DFT results

Crystal	Symmetry	Case	Theory	Remark	Result
ZrTaWSi6	P2	-0.75% [010] uniaxial strain	PET-MAD-S 1.6 (machine-learned potential)	-	energy difference ΔE with respect to the unstrained lattice 0.946 meV/atom; longitudinal stress in uniaxial tension (+) or compression (−) -2.728 GPa
Li2TaNbO6	R3	biaxial ε_∥ = -0.5%, (0001) plane	PET-OMat-S+D3(BJ) (machine-learned potential)	-	energy difference ΔE with respect to the unstrained lattice 0.579 meV/atom; average of the two in-plane principal stresses (tension taken as positive) -1.639 GPa
AgInCr2O8	I-4	biaxial ε_∥ = +1.6%, (001) plane	PET-OMAD-S (machine-learned potential)	-	energy difference ΔE with respect to the unstrained lattice 2.416 meV/atom; average of the two in-plane principal stresses (tension taken as positive) 2.044 GPa
Al2PBi	P3m1	biaxial ε_∥ = +2.4%, (11-20) plane	SevenNet-0 (machine-learned potential)	-	energy difference ΔE with respect to the unstrained lattice 7.439 meV/atom; average of the two in-plane principal stresses (tension taken as positive) 1.873 GPa
SnGeSi4	P3m1	-1.5% [1-100] uniaxial strain	PBE	-	energy difference ΔE with respect to the unstrained lattice 2.001 meV/atom; longitudinal stress in uniaxial tension (+) or compression (−) -1.708 GPa
Pd3Cd3Sb2	Pm	biaxial ε_∥ = +3%, (010) plane	SCAN	doubtful: it includes the strain energy of another functional's geometry	energy difference ΔE with respect to the unstrained lattice -0.825 meV/atom
spinel LiTi2O4	-	biaxial ε_∥ = +1.5%, (001) plane	PET-MAD-S 1.6 (machine-learned potential)	-	energy difference ΔE with respect to the unstrained lattice 3.137 meV/atom; average of the two in-plane principal stresses (tension taken as positive) 3.147 GPa
Cs2Na2Sb2O5	Cm	biaxial ε_∥ = -1%, (010) plane	PBE	-	energy difference ΔE with respect to the unstrained lattice 0.752 meV/atom; average of the two in-plane principal stresses (tension taken as positive) -0.351 GPa
WO3	Pm-3m	+1.5% equibiaxial strain in (110), other strain components zero	SevenNet-0 (machine-learned potential)	-	energy difference ΔE with respect to the unstrained lattice 10.08 meV/atom; average of the two in-plane principal stresses (tension taken as positive) 7.239 GPa
BaFeCoAs2	I-4m2	+2% biaxial strain in the (001) plane	PET-OMat-S (machine-learned potential)	-	energy difference ΔE with respect to the unstrained lattice 6.126 meV/atom; average of the two in-plane principal stresses (tension taken as positive) 2.354 GPa
ZnGaAlO4	R3m	+3.38% shear strain between [11-20] and [1-100]	PET-OMat-S (machine-learned potential)	-	energy difference ΔE with respect to the unstrained lattice 1.864 meV/atom; tangential stress 1.624 GPa
BaSrNbTiO6	P4mm	biaxial ε_∥ = -1.2%, (001) plane	SevenNet-0 (machine-learned potential)	-	energy difference ΔE with respect to the unstrained lattice 3.761 meV/atom; average of the two in-plane principal stresses (tension taken as positive) -3.864 GPa